Calculated properties

compound  symmetry  system  observed  theory  remark  result
Al2MgTe4  Fd-3m, no. 227  -  -  r²SCAN+rVV10  -  lowest optical vibration at Γ 60 cm⁻¹; highest vibration at Γ, with the longitudinal shift 318 cm⁻¹
AlI4In  I4_1/a, no. 88  temperature: 300, bands: hse06, carriers: holes, doping: 19  -  strained cells' levels (r²SCAN, without spin-orbit coupling)  -  holes' deformation potential 3.2 eV
LaZn2  Imma  -  -  anisotropic Eliashberg theory in PBEsol  -  superconducting temperature by anisotropic Eliashberg theory 4.0 K
C6Ca  Cmcm, no. 63  -  -  r²SCAN  -  density 2.32 g/cm³; energy above competing phases 126 meV/atom; cohesive energy 6.80 eV/atom; states at Fermi level 0.08 per eV per atom
Br5CaClGa2  P1, no. 1  -  -  r²SCAN+rVV10  -  formation energy -1.39 eV per atom
Li2PtBi  F-43m  -  -  r²SCAN+rVV10, for the best-conducting or the mean polarisation  above a zero of ε1 at 2.04 eV that is too damped to count  energy of the lowest plasmon for the best-conducting or the mean polarisation 12.94 eV
cadmium zirconate  R3c, no. 161  -  -  r²SCAN+rVV10  -  density 6.49 g/cm³; energy above competing phases 45 meV/atom; cohesive energy 5.93 eV/atom
NaBiTeO6  P312  -  -  HSE06  -  computed least direct gap 3.14 eV
magnesium metaborate  P2_1/c, no. 14  gap: G0W0  -  the Bethe-Salpeter equation (on r²SCAN's bands)  -  binding energy of the lowest singlet exciton by the Bethe-Salpeter equation 0.850 eV; height of the first bright exciton above the lowest singlet 75 meV; separation of the lowest singlet from the first that isn't dark 75 meV; total oscillator strength of the first bright exciton 0.28 per nm³; best-polarised oscillator strength of the first bright exciton 0.8 per nm³; height of the lowest singlet exciton above the lowest triplet 122.9 meV
HP2W  R-3m, no. 166  -  -  r²SCAN+rVV10  without LO-TO splitting  highest zone-center phonon 2388 cm⁻¹
perovskite CaH3Pd  -  -  -  isotropic Eliashberg theory in PBEsol  -  superconducting temperature by isotropic Eliashberg theory 0.0 K
Rb3TaO4  Pnma  gap: HSE06, wavelength: 420, thickness: 500  -  an independent-particle absorption spectrum (r²SCAN+rVV10, shifted to HSE06's gap)  -  computed height of the onset of absorption above the band gap 0.70 eV; refractive index at 420 nm 1.71; birefringence at 420 nm 0.002
lithium hexathiohypodiphosphate  P-31m, no. 162  -  -  r²SCAN  -  formation energy -1.02 eV per atom
hafnium oxysulfide  R-3m, no. 166  temperature: 300, doping: 20  -  r²SCAN's bands with HSE06's correction to the gap (with spin-orbit coupling)  -  computed band gap with spin-orbit coupling, negative for an overlap 3.37 eV
Zr6MoBi2  P-62m  -  -  PBEsol  -  volume 22.1 Å³ per atom
O3PbRb2  Cmc2_1, no. 36  -  -  r²SCAN+rVV10  -  formation energy -1.40 eV per atom
LaCu2Al2  I4/mmm  -  -  r²SCAN  -  formation energy -0.42 eV per atom
AgGaSe4Zn2  I-4, no. 82  -  -  r²SCAN  -  formation energy -0.68 eV per atom
S2Sb2Se  R3m, no. 160  -  -  r²SCAN+rVV10, averaged at 300 K  -  mean hole mass 0.48 mₑ
rubidium auride  Pnma, no. 62  -  RbAu (CsCl type, Pm-3m): density 6.78 g/cm³  r²SCAN  -  density 6.52 g/cm³; energy above competing phases -16 meV/atom; cohesive energy 2.41 eV/atom
Cl6TaTl  R-3, no. 148  -  -  G0W0@r²SCAN (with r²SCAN's spin-orbit coupling added)  -  computed least direct gap by G0W0 with spin-orbit coupling 4.82 eV; computed excess of the least direct gap over the band gap by G0W0 with spin-orbit coupling 0.16 eV
caesium aluminium molybdate  P-3m1, no. 164  -  -  r²SCAN  -  magnetic moment 0.00 μB per atom
ScRu2Sb  Fm-3m  -  -  r²SCAN+rVV10  -  computed band gap 0.00 eV
S2SrY  P6_3/mmc, no. 194  -  -  r²SCAN  -  least plasma energy over polarisations 2.32 eV; share of sunlight that a flat surface absorbs 71 %; plasmonic quality −ε1/ε2 at 633 nm 0.00; reflectance at 633 nm 42 %; transmittance of daylight through a film 10 nm thick 59 %; contrast of the reflectance between polarisations at 633 nm 1 points